DFT results

GFN1-xTB (tight binding) run on Ge9 Sn1 in Cm finished: cell volume per atom = 25.0 A^3/atom